Calculated properties

DFT-LDA gives a (001) slab of Ca2 Ir1 Sr1 (#63) (13.8 Å thick film) a WF of 1.77 eV. DFT-LDA gives a (101) surface slab of Al3 Nb5 (t ≈ 11 Å, outermost Nb atoms replaced with Hf) a WF of 3.82 eV. HSE06 hybrid DFT gives a (100) slab of Fe1 La1 Sn3 (#107) (7.0 Å thick film) (remark: doubtful) a WF of 3.75 eV. DFT-LDA gives a (110) slab of Al1 Mg3 Sc4 (#123) (4.9 Å thick film) a WF of 3.30 eV. HSE06 hybrid DFT predicts that a (110) slab of Pd1 Ti1 (#123) (15.8 Å thick film) has a WF of 4.00 eV. GGA-PBEsol predicts that the (001) surface of NpN (Fm-3m) (9.6 Å film) has a WF of 2.54 eV. HSE12s gives the (100) surface of V7Sn (I4/mmm) (10.6 Å film) a WF of 4.47 eV. HSE06 hybrid DFT gives a (110) slab of In2 Pd1 Zr1 (#123) (9.1 Å thick film) a WF of 4.15 eV.